Calculations on the aqueous cleavage of the Ge-O bond of Ge(GeH3)3-OH (a cluster model of germanium) by F⁻ (3 extra explicit H2O, [etchant] = 1 M, associative pathway) with PBE0-D3(BJ)/SMD//B3LYP-D4 (remark: this method missed its lab check; the change with temperature is unreliable) yield a log₁₀(k_TST/s⁻¹) per bond (80 °C, [etchant] = 1 M) of 0.0.
With r²SCAN-D4/SMD//B3LYP-D4, we obtain for the wet-etch step in which aqueous OH⁻ and N(CH3)4⁺ together break the Si-O bond of the SiO2 model Si(OSiH3)(OH)2-OSiH3 (3 additional explicit water molecules, 1 M preassociated etchant, associative pathway) (remark: this method missed its lab check; the change with temperature is unreliable) a log₁₀(k_TST/s⁻¹) per bond (80 °C, [preassociated etchant] = 1 M) of 4.0.
With r²SCAN-D4/SMD//B3LYP-D4, we obtain for wet-chemical Si-H bond oxidation by aqueous H2O2 in a Si(SiH3)2F-H cluster representing silicon (reactants plus 3 explicit H2O, etchant conc. 1 M, multistep oxidative route) (remark: this method missed its lab check; the change with temperature is unreliable) a log₁₀(k_TST/s⁻¹) per bond (80 °C, [etchant] = 1 M) of 2.2.
With LC-ωPBE-D3(BJ)/SMD//B3LYP-D4, we obtain for Si(SiH3)(SnH3)(OH)-H + HF (Si-H cleavage in water, SiGeSn cluster model) (3 extra explicit H2O, [etchant] = 1 M, associative pathway) (remark: this method missed its lab check; the change with temperature is unreliable) a log₁₀(k_TST/s⁻¹) per bond (80 °C, [etchant] = 1 M) of 1.1.
Calculations on the Si–N bond-breaking reaction between OH⁻ and a cluster mimicking silicon nitride (Si(NH2)(OH)2-NH2) under aqueous conditions (3 extra explicit H2O, [etchant] = 1 M, associative pathway) with DLPNO-CCSD(T)/CBS//B3LYP-D4 plus ωB97M-V/SMD solvation (remark: this method missed its lab check; the change with temperature is unreliable; ωB97M-V's Si-N barriers are far below those from measured etch rates) yield a log₁₀(k_TST/s⁻¹) per bond (80 °C, [etchant] = 1 M) of 3.7.
Calculations on the cleavage of the Ge–Ge bond in the Ge cluster model GeH(GeH3)(OH)-GeH3 by aqueous HF2⁻ (microsolvated by 3 additional H2O, c(etchant) = 1 mol/L, direct path without an adduct) with LC-ωPBE-D3(BJ)/SMD//B3LYP-D4 (remark: this method missed its lab check; the change with temperature is unreliable; ωB97M-V's barriers for Ge and SiGe are far above those from measured etch rates) yield a log₁₀(k_TST/s⁻¹) per bond (80 °C, [etchant] = 1 M) of -9.0.
With PBE0-D3(BJ)/SMD//B3LYP-D4, we obtain for the aqueous-phase hydrolysis of the Si-N linkage by water in the Si(CH2SiH3)(OH)2-NHSiH3 cluster representing SiCN (direct pathway with no adduct intermediate, in pure water, 3 extra water molecules treated explicitly) (remark: this method missed its lab check; the change with temperature is unreliable; ωB97M-V's Si-N barriers are far below those from measured etch rates) a base-10 logarithm of the per-bond Eyring rate (s⁻¹) in neat water at 80 °C of -2.3 and a base-10 logarithm of the per-bond Eyring rate (s⁻¹) in neat water at 160 °C of -1.2.
With r²SCAN-D4/SMD//B3LYP-D4, we obtain for the hydrolysis of the Si-Si bond in Si(OH)3-SiH3 (a cluster model of silicon) in aqueous solution (in neat water with 6 additional explicit waters, associative route) (remark: this method missed its lab check; the change with temperature is unreliable) a base-10 logarithm of the per-bond Eyring rate (s⁻¹) in neat water at 80 °C of -0.8 and a base-10 logarithm of the per-bond Eyring rate (s⁻¹) in neat water at 160 °C of 0.0.
With r²SCAN-D4/SMD//B3LYP-D4, we obtain for the aqueous oxidation of the Ge-H bond of Ge(SiH3)2F-H (a cluster model of SiGe) by HO2⁻ (3 further explicit waters, etchant at 1 mol/L, multistep oxidation) (remark: this method missed its lab check; the change with temperature is unreliable; ωB97M-V's barriers for Ge and SiGe are far above those from measured etch rates) a log₁₀(k_TST/s⁻¹) per bond (80 °C, [etchant] = 1 M) of 2.2.
Calculations on Si-Ge bond breaking by HF(aq) in SiGe modeled as a SiH2(OH)-Ge(GeH3)3 cluster (3 extra explicit H2O, [etchant] = 1 M, associative pathway) with r²SCAN-D4/SMD//B3LYP-D4 (remark: this method missed its lab check; the change with temperature is unreliable; ωB97M-V's barriers for Ge and SiGe are far above those from measured etch rates) yield a log₁₀(k_TST/s⁻¹) per bond (80 °C, [etchant] = 1 M) of 3.9.
With PBE0-D3(BJ)/SMD//B3LYP-D4, we obtain for Ge-Si bond breaking by HF(aq) in SiGe modeled as a GeH(GeH3)(SiH3)-SiH3 cluster (microsolvated by 3 additional H2O, c(etchant) = 1 mol/L, direct path without an adduct) (remark: this method missed its lab check; the change with temperature is unreliable; ωB97M-V's barriers for Ge and SiGe are far above those from measured etch rates) a log₁₀(k_TST/s⁻¹) per bond (80 °C, [etchant] = 1 M) of -14.9.
Calculations on the aqueous cleavage of the Ga-O bond of Ga(OH)2(H2O)-OGa(OH)2(H2O) (a cluster model of Ga2O3) by H2PO4⁻ (3 further explicit waters, etchant at 1 mol/L, a path on which the metal first binds the new group) with LC-ωPBE-D3(BJ)/SMD//B3LYP-D4 (remark: this method missed its lab check; the change with temperature is unreliable; the metal has fewer neighbors than in many solids, so may react far more easily than its film; the metal may hold too few waters; ωB97M-V's barriers on metals are below measured ones; forms with a further bridge, which can be much lower, were left out) yield a log₁₀(k_TST/s⁻¹) per bond (80 °C, [etchant] = 1 M) of 8.7 and a log₁₀(k_TST/s⁻¹) per bond (160 °C, [etchant] = 1 M) of 8.4.
With DLPNO-CCSD(T)/CBS//B3LYP-D4 plus ωB97M-V/SMD solvation, we obtain for OH⁻-induced Si–C bond scission in Si(CH3)3–CH3 (low-k OSG cluster model) in aqueous solution (microsolvated by 3 additional H2O, c(etchant) = 1 mol/L, direct path without an adduct) (remark: this method missed its lab check; the change with temperature is unreliable; B3LYP-D4 and ωB97M-V disagree, so the saddle may be misplaced) a log₁₀(k_TST/s⁻¹) per bond (80 °C, [etchant] = 1 M) of -14.8.
With LC-ωPBE-D3(BJ)/SMD//B3LYP-D4, we obtain for aqueous-phase Si–N bond cleavage by H2O in the silicon nitride model cluster Si(NHSiH3)(OH)2-NHSiH3 (in neat water with 3 additional explicit waters, associative route) (remark: this method missed its lab check; the change with temperature is unreliable; ωB97M-V's Si-N barriers are far below those from measured etch rates) a base-10 logarithm of the per-bond Eyring rate (s⁻¹) in neat water at 80 °C of -2.5 and a base-10 logarithm of the per-bond Eyring rate (s⁻¹) in neat water at 160 °C of -1.7.
With ωB97M-V/C-PCM//B3LYP-D4, we obtain for the aqueous cleavage of the Al-N bond of Al(OH)2(H2O)-NHAl(OH)2(H2O) (a cluster model of AlN) by NH3 (3 further explicit waters, etchant at 1 mol/L, a path on which the metal first binds the new group) (remark: this method missed its lab check; the change with temperature is unreliable; the metal has fewer neighbors than in many solids, so may react far more easily than its film; the metal may hold too few waters; ωB97M-V's barriers on metals are below measured ones; forms with a further bridge, which can be much lower, were left out) a log₁₀(k_TST/s⁻¹) per bond (80 °C, [etchant] = 1 M) of 3.1.
With PBE0-D3(BJ)/SMD//B3LYP-D4, we obtain for the attack of H2SO4(aq) that breaks the Si–N bond of Si(NHSiH3)2(OH)-NHSiH3 (a cluster representing silicon nitride) (3 additional explicit water molecules, 1 M preassociated etchant, associative pathway) (remark: this method missed its lab check; the change with temperature is unreliable; ωB97M-V's Si-N barriers are far below those from measured etch rates) a log₁₀(k_TST/s⁻¹) per bond (80 °C, [preassociated etchant] = 1 M) of 7.4 and a log₁₀(k_TST/s⁻¹) per bond (160 °C, [preassociated etchant] = 1 M) of 6.5.
Calculations on Sc-O bond breaking by HCl(aq) in Sc2O3 modeled as a Sc(OH)2(H2O)-OSc(OH)2(H2O) cluster (3 additional explicit water molecules, 1 M preassociated etchant, incoming ligand binds to the metal first) with r²SCAN-D4/SMD//B3LYP-D4 (remark: this method missed its lab check; the change with temperature is unreliable; the metal has fewer neighbors than in many solids, so may react far more easily than its film; the metal may hold too few waters; ωB97M-V's barriers on metals are below measured ones; forms with a further bridge, which can be much lower, were left out) yield a log₁₀(k_TST/s⁻¹) per bond (80 °C, [preassociated etchant] = 1 M) of 4.0.
With PBE0-D3(BJ)/SMD//B3LYP-D4, we obtain for the aqueous cleavage of the Zn-O bond of Zn(OH)(H2O)2-OSn(OH)3 (a cluster model of an oxide of In, Ga, Zn or Sn, such as IGZO or ITO) by H2O2 (keeping its O-O bond) (3 additional explicit H₂O, etchant at 1 mol L⁻¹, path starting with binding of the new group at the metal center) (remark: this method missed its lab check; the change with temperature is unreliable; the metal has fewer neighbors than in many solids, so may react far more easily than its film; the metal may hold too few waters; ωB97M-V's barriers on metals are below measured ones; forms with a further bridge, which can be much lower, were left out) a log₁₀(k_TST/s⁻¹) per bond (80 °C, [etchant] = 1 M) of 8.1.
With ωB97M-V/C-PCM//B3LYP-D4, we obtain for the rupture of the Ti–N bond of Ti(OH)3-NHTi(OH)3 (a molecular model of the oxidised surface of titanium nitride) by the H2PO4⁻ anion in water (3 additional explicit H₂O, etchant at 1 mol L⁻¹, path starting with binding of the new group at the metal center) (remark: this method missed its lab check; the change with temperature is unreliable; the metal has fewer neighbors than in many solids, so may react far more easily than its film; the metal may hold too few waters; ωB97M-V's barriers on metals are below measured ones; forms with a further bridge, which can be much lower, were left out) a log₁₀(k_TST/s⁻¹) per bond (80 °C, [etchant] = 1 M) of 7.9 and a log₁₀(k_TST/s⁻¹) per bond (160 °C, [etchant] = 1 M) of 9.0.
With ωB97M-V/C-PCM//B3LYP-D4, we obtain for Si(CH3)(OH)2–NHSiH3 + H2O (aqueous Si–N cleavage assisted by H3PO4, SiCN cluster model) (3 extra explicit H2O, [etchant] = 1 M, associative pathway) (remark: this method missed its lab check; the change with temperature is unreliable; ωB97M-V's Si-N barriers are far below those from measured etch rates) a log₁₀(k_TST/s⁻¹) per bond (80 °C, [etchant] = 1 M) of 3.8 and a log₁₀(k_TST/s⁻¹) per bond (160 °C, [etchant] = 1 M) of 3.4.
With ωB97M-V/C-PCM//B3LYP-D4, we obtain for the cleavage of the germanium–hydrogen bond by aqueous F⁻ in germanium modeled as a GeH(GeH3)2–H cluster (microsolvated by 2 additional H2O, c(etchant) = 1 mol/L, direct path without an adduct) (remark: this method missed its lab check; the change with temperature is unreliable; ωB97M-V's barriers for Ge and SiGe are far above those from measured etch rates) a log₁₀(k_TST/s⁻¹) per bond (80 °C, [etchant] = 1 M) of -13.5.
With ωB97M-V/C-PCM//B3LYP-D4, we obtain for Si–C bond cleavage in the SiC or SiCO cluster model Si(OH)3-CH2SiH3 by HF2⁻ in aqueous solution (6 extra explicit H2O, [etchant] = 1 M, associative pathway) (remark: this method missed its lab check; the change with temperature is unreliable) a log₁₀(k_TST/s⁻¹) per bond (80 °C, [etchant] = 1 M) of -10.3.
Calculations on the aqueous cleavage of the Zn-O bond of Zn(OH)(H2O)2-OSn(OH)3 (a cluster model of an oxide of In, Ga, Zn or Sn, such as IGZO or ITO) by F⁻ (3 additional explicit H₂O, etchant at 1 mol L⁻¹, path starting with binding of the new group at the metal center) with ωB97M-V/C-PCM//B3LYP-D4 (remark: this method missed its lab check; the change with temperature is unreliable; the metal has fewer neighbors than in many solids, so may react far more easily than its film; the metal may hold too few waters; ωB97M-V's barriers on metals are below measured ones; forms with a further bridge, which can be much lower, were left out) yield a log₁₀(k_TST/s⁻¹) per bond (80 °C, [etchant] = 1 M) of 6.5.
With PBE0-D3(BJ)/SMD//B3LYP-D4, we obtain for the aqueous oxidation of the Ge-Ge bond of GeH3-GeH3 (a cluster model of germanium) by peracetic acid (3 further explicit waters, etchant at 1 mol/L, one-step oxidation) (remark: this method missed its lab check; the change with temperature is unreliable; B3LYP-D4 and ωB97M-V disagree, so the saddle may be misplaced; ωB97M-V's barriers for Ge and SiGe are far above those from measured etch rates) a log₁₀(k_TST/s⁻¹) per bond (80 °C, [etchant] = 1 M) of -8.1.